{"compound": "a-InGaO (In:Ga = 1:5)", "system": "Ga atom (bonded to 5 O at 1.84 to 2.05 Å), defect-free, quenched sample 8", "method": "HSE06 on r²SCAN geometries", "remark": "such values missed their lab check; a learned potential made the glass", "⁷¹Ga quadrupolar coupling constant C_Q [MHz]": -12.3}
{"compound": "In-Ga-Zn oxide (amorphous, 1:3:2 metal atomic ratio)", "system": "Ga atom (bonded to 5 O at 1.88 to 2.09 Å), defect-free, quenched sample 6", "method": "r2SCAN", "remark": "such values missed their lab check; a learned potential made the glass", "⁷¹Ga quadrupolar coupling constant C_Q [MHz]": -13.7, "EFG asymmetry parameter η": 0.43}
{"compound": "a-GaZnO (Ga:Zn = 5:1)", "system": "Ga atom (bonded to 5 O; 3.72 Å from the defect) at interstitial H (charge -1; as a hydroxyl; nearest metals Ga at 2.4 Å, Ga at 2.6 Å, Zn at 2.6 Å, Ga at 2.7 Å and Zn at 2.9 Å)", "method": "LAK on r²SCAN geometries", "remark": "such values missed their lab check; a learned potential made the glass; metals trap two of the electrons; includes a lasting rearrangement of the glass", "⁷¹Ga quadrupolar coupling constant C_Q [MHz]": 21.8}
{"compound": "a-GaZnO (Ga:Zn = 1:1)", "system": "Ga atom (bonded to 4 O; to 5 O without the defect; 2.29 Å from the defect) at an O vacancy holding one H (charge -1; as H on metal; the missing O was bonded to 2 Ga and 2 Zn; nearest metals Ga at 1.7 Å, Zn at 2.1 Å, Ga at 2.3 Å, Zn at 2.4 Å and Zn at 2.8 Å)", "method": "LAK on r²SCAN geometries", "remark": "such values missed their lab check; a learned potential made the glass; it may ionize in a larger cell; metals trap two of the electrons", "⁷¹Ga quadrupolar coupling constant C_Q [MHz]": -20.4}